{"compound": "GaSb", "space_group": "F-43m", "system": "pure shear stress on the (111) plane in the [1-10] direction", "method": "r2SCAN meta-GGA", "true shear stress (at 1.4% shear strain) [GPa]": 0.39, "true shear stress (at 3.5% shear strain) [GPa]": 1.00, "true shear stress (at 7% shear strain) [GPa]": 1.96, "true shear stress (at 10.5% shear strain) [GPa]": 2.82, "true shear stress (at 14% shear strain) [GPa]": 3.56, "true shear stress (at 17.5% shear strain) [GPa]": 4.15}
{"compound": "GaAs", "space_group": "F-43m", "system": "ordered alloy with Al substituting for 1 of 8 Ga atoms, F-43m Ga7AlAs8 cell, zero net charge, (111)[11-2] shear deformation with all other strains free to relax", "method": "r2SCAN meta-GGA", "true shear stress (at 1.4% shear strain) [GPa]": 0.53, "true shear stress (at 3.5% shear strain) [GPa]": 1.29, "true shear stress (at 7% shear strain) [GPa]": 2.42, "true shear stress (at 10.5% shear strain) [GPa]": 3.40, "true shear stress (at 14% shear strain) [GPa]": 4.22, "true shear stress (at 17.5% shear strain) [GPa]": 4.90}
{"compound": "VAl3", "space_group": "I4/mmm", "system": "D0₂₂, (001)[110] shear, other stress components relaxed", "method": "RPBE", "remark": "past the first instability in r2SCAN", "true shear stress (at 21% shear strain) [GPa]": 15.1, "true shear stress (at 24.5% shear strain) [GPa]": 15.1, "true shear stress (at 28% shear strain) [GPa]": 14.9, "true shear stress (at 31.5% shear strain) [GPa]": 14.7}
{"compound": "SiO2", "space_group": "P4_12_12", "system": "α-cristobalite, shear on (011) along [100], other stresses relaxed", "method": "r2SCAN meta-GGA", "true shear stress (at 42% shear strain) [GPa]": 14.9, "true shear stress (at 45.5% shear strain) [GPa]": 16.5, "true shear stress (at 47.2% shear strain) [GPa]": 17.0}
{"compound": "AuAl2", "space_group": "Fm-3m", "system": "cubic fluorite, shear plane (001), shear direction [110], all other σ_ij = 0", "method": "GGA-PBEsol", "remark": "past the first instability in r2SCAN", "true shear stress (at 14% shear strain) [GPa]": 7.16, "true shear stress (at 17.5% shear strain) [GPa]": 8.76, "true shear stress (at 21% shear strain) [GPa]": 10.1, "true shear stress (at 22.6% shear strain) [GPa]": 10.3, "true shear stress (at 24.5% shear strain) [GPa]": 10.0, "true shear stress (at 28% shear strain) [GPa]": 9.44}
{"compound": "RuSi", "space_group": "Pm-3m", "system": "under a constant hydrostatic pressure of 4 GPa, in shear on (110) along [001], other stresses relaxed, stress and strain counted from the hydrostatic state", "method": "RPBE", "remark": "past the first instability in r2SCAN", "true shear stress (at 14% shear strain) [GPa]": 11.7, "true shear stress (at 17.5% shear strain) [GPa]": 13.7, "true shear stress (at 21% shear strain) [GPa]": 15.0, "true shear stress (at 24.5% shear strain) [GPa]": 15.6, "true shear stress (at 28% shear strain) [GPa]": 15.9, "true shear stress (at 31.5% shear strain) [GPa]": 15.9}
{"compound": "ZrN", "space_group": "Fm-3m", "system": "in shear on (001) along [100], other stresses relaxed", "method": "GGA-PBEsol", "true shear stress (at 21% shear strain) [GPa]": 27.1, "true shear stress (at 24.5% shear strain) [GPa]": 30.4, "true shear stress (at 28% shear strain) [GPa]": 32.6, "true shear stress (at 31.5% shear strain) [GPa]": 33.4, "true shear stress (at 35% shear strain) [GPa]": 32.3}
{"compound": "BAs", "space_group": "F-43m", "system": "sheared along [11-2] on the (111) plane with hydrostatic pressure held at 8 GPa, remaining stresses relaxed, stress and strain referenced to the hydrostatically compressed crystal", "method": "RPBE", "true shear stress (at 42% shear strain) [GPa]": 18.5, "true shear stress (at 45.5% shear strain) [GPa]": 18.5, "true shear stress (at 49% shear strain) [GPa]": 18.5, "true shear stress (at 52.5% shear strain) [GPa]": 18.3, "true shear stress (at 56% shear strain) [GPa]": 17.9}
{"compound": "IrO2", "space_group": "P4_2/mnm", "system": "rutile-type lattice, shear plane (010), shear direction [001], with relaxation of all other stresses", "method": "GGA-PBEsol", "true shear stress (at 1.4% shear strain) [GPa]": 1.57, "true shear stress (at 3.5% shear strain) [GPa]": 3.94, "true shear stress (at 7% shear strain) [GPa]": 7.90, "true shear stress (at 10.5% shear strain) [GPa]": 11.9, "true shear stress (at 14% shear strain) [GPa]": 16.0, "true shear stress (at 17.5% shear strain) [GPa]": 20.1}